crystal & space group & theory & remark & result \\
\hline
AgSn2 & I4/mcm & PBEsol & - & DOS within ~0.4 eV of E$_F$ 0.403 states/eV per atom \\
Mn2C & Pnnm & MACE-MPA-0 (machine-learned potential) & without LO-TO splitting & highest phonon wavenumber at q = 0 (without LO–TO splitting) 586 cm-1 \\